Calculated properties

Crystal, System, Method, Remark, "Core-level Hf 4f7/2 binding energy (from the vacuum level of the adsorbate-free surface, calibrated to one measured line) [eV]"
fluorinated monoclinic HfO2(-111) with a surface F density of 18.3 × 10¹⁴ cm⁻², "surface Hf atom (bonded to 4 F and 4 O; 2.2 Å below the adsorbate-free surface's top heavy atom) beside intact adsorbed hexafluoroacetylacetone (enol), surface coverage 0.76 nm⁻²", HSE06 ΔSCF on r²SCAN+rVV10 geometries, "its lab check passed, but had no case like this; the surface is metastable, as it has a lower form; its calibration, in a metal, may not carry over; a bond of the surface opens; less sure for a transition metal in a compound", 25.03